Compound  Space group  System  Theory  Remark  Result
SiO$_2$-on-silicon system with (001) substrate orientation  -  Si atom (bonded to 1 N at 1.82 Å and 3 Si at 2.35 to 2.43 Å; bonded to the added N; 5.0 Å into the Si from the interface) at N on Si's site with added H (charge 0; 3.5 Å into the Si from the interface) in a stack  r²SCAN ΔSCF on HSE06 geometries  atoms' shifts narrowly missed their lab check; one small model of the interface; the frozen core made Si's shifts 12% too large in test molecules  Si 2p core-level shift relative to the same atom in the defect-free structure 0.93 eV
diamond cubic Si  Fd-3m  S on Si's site next to Sn on Si's site, charge 0, atom: Si with 3 Si at 2.33 to 2.34 Å and 1 S at 2.43 Å, 2.4 Å from the defect  HSE06 ΔSCF on r²SCAN geometries  such values missed their lab check; one k-point can split like atoms by about 0.3 eV; the frozen core may make Si's shifts 10 to 20% too large  Si 2p BE shift vs. pristine crystal -0.03 eV
SiO$_2$ on the polar planes of SiC (4H polytype)  -  Si atom (bonded to 4 C at 1.84 to 1.89 Å; 1.8 Å from the defect's centre; 1.4 Å into the 4H-SiC from the interface at the C face (000-1) of 4H-SiC) at a C dangling bond (backed by three Si) (charge 0; spin moment 1 μB; 0.9 Å into the 4H-SiC from the interface at the C face (000-1) of 4H-SiC) in a stack  HSE06 ΔSCF  atoms' shifts narrowly missed their lab check; one small model of the interface; the mean of any spin-split line; the frozen core made Si's shifts 12% too large in test molecules  Si 2p XPS chemical shift from the mean binding energy in the defect-free 4H-SiC interior -0.02 eV
4H-SiC  #186  F$_{\mathrm{i}}$ center, 4H polytype, charge +1, atom: Si with 1 F at 1.68 Å and 3 C at 1.83 to 1.85 Å, 1.7 Å from the defect  HSE06 ΔSCF on r²SCAN geometries  such values missed their lab check; the frozen core may make Si's shifts 10 to 20% too large  Si 2p XPS chemical shift vs. the equivalent site in the defect-free crystal 1.48 eV; ΔE$_B$(Si 2p) relative to the perfect-crystal Si site average 1.46 eV
SiO2 on Si0.75Ge0.25(001) strained to Si  -  Si atom (bonded to 4 O at 1.60 to 1.63 Å; 3.1 Å from the defect's centre; 1.4 Å into the amorphous SiO2 from the interface) at interstitial H (charge -1; 3.3 Å into the amorphous SiO2 from the interface) in a stack  PBEsol ΔSCF on HSE06 geometries  atoms' shifts narrowly missed their lab check; one small model of the interface; the alloy is an ordered stand-in; a bond of the stack has broken; the frozen core made Si's shifts 12% too large in test molecules  Si 2p core-level shift relative to the same atom in the defect-free structure -0.26 eV; initial-state term of ΔE$_B$(Si 2p) relative to the same atom in the defect-free model -0.25 eV; final-state (screening) contribution to the Si 2p binding energy shift relative to the same atom in the defect-free structure -0.01 eV